First-principles data

compound	space group	system	method	result	measured
Y2MnS4	I41/amd	-	DFT-r2SCAN	lattice constant a 7.842 Å; lattice constant c 11.09 Å	-
Sr2Sb2Te	I4/mmm	-	DFT-r2SCAN	lattice constant a 4.334 Å; lattice constant c 17.97 Å; density 5.375 g/cm³; mean distance to the nearest neighbour 3.308 Å; shortest distance between two atoms 3.065 Å	-
monoclinic BLaS3	#11	-	DFT-HSE06	lattice constant a 5.377 Å; lattice constant b 6.155 Å; lattice constant c 7.029 Å; density 3.715 g/cm³; mean distance to the nearest neighbour 2.033 Å; β of the conventional cell 109.0 °	-
monoclinic Ge4HfTi	#12	tantalum dopant on a titanium site, 1-in-6 replacement	DFT-r2SCAN	lattice constant a 9.607 Å; lattice constant b 3.180 Å; lattice constant c 7.169 Å; mean distance from the doped site to its 12 nearest neighbours 2.885 Å; change in volume per atom 0.115 %	-
C4VWZr2	-	(11-20)-oriented film, roughly 8 angstroms thick	DFT-PBEsol	lattice constant a 5.480 Å; lattice constant b 10.33 Å; mean distance to the nearest neighbour 2.083 Å; height between the outermost atoms 6.488 Å	-
triclinic BaCuO7P2	#2	potassium dopant on a barium site, 1-in-4 replacement	DFT-r2SCAN	lattice constant a 5.175 Å; lattice constant b 7.417 Å; lattice constant c 7.643 Å; mean distance from the doped site to its 10 nearest neighbours 2.928 Å; change in volume per atom -0.635 %	-
rhombohedral As8Se3	#166	-	r²SCAN+D3(BJ)	lattice constant a 3.745 Å; lattice constant c 61.06 Å	-
monoclinic As3SbSn2Zn2	#5	-	DFT-r2SCAN	lattice constant a 13.36 Å; lattice constant b 5.983 Å; lattice constant c 5.987 Å	-
cubic InNi4U	#216	-	DFT-PBEsol	lattice constant a 6.922 Å	a = 6.89 Å (UNi5 type)
tetragonal As2In4PSb	#121	zinc dopant on an indium site, 1-in-16 replacement	DFT-r2SCAN	lattice constant a 6.126 Å; lattice constant c 12.29 Å; mean distance from the doped site to its 4 nearest neighbours 2.508 Å; change in volume per atom -1.581 %	-
LaPd4Zn7Ga	Cm	far pair	DFT-r2SCAN	lattice constant a 10.37 Å; lattice constant b 8.801 Å; lattice constant c 10.37 Å; shortest distance between the two Ga atoms 4.452 Å	-
La3AgSiSe7	P63	Sb substituting for Se (site 1 of 3), 1 in 28	DFT-r2SCAN	lattice constant a 10.92 Å; lattice constant c 6.147 Å; mean distance from the doped site to its nearest neighbour 2.465 Å; change in volume per atom 1.030 %	-